Simulation summary

trigonal CrCoSe2 [#162] by PBEsol (remark: doubtful) → bulk modulus 97 GPa
orthorhombic ordered W0.5Mo0.5O2 [#44] by r²SCAN → DOS near EF (about ±0.2 eV) 0.442 states/eV per atom
Ta8Al [I4/mmm], -0.5% biaxial strain in the (001) plane by PBEsol → frequency of the lowest Γ-point optical mode (negative values denote imaginary frequencies) 66.41 cm⁻¹
anti-CdI2-type Ti2O [#164] by r²SCAN → bulk modulus 198 GPa
tetragonal Cu2MgGeTe4 [#82] by PBEsol → bulk modulus 51 GPa
tetragonal La2Cr2O3S2 [#139] by r²SCAN (remark: not the ground state) → cell volume per atom 16.5 Å³/atom
cubic K2PdH6 [#225], lattice fixed to that of Rb2PdH6 by r2SCAN+D3(BJ)-ATM → static dielectric constant 6.6
trigonal SnPbSi [#164] by WC → DOS near EF (about ±0.2 eV) 0.246 states/eV per atom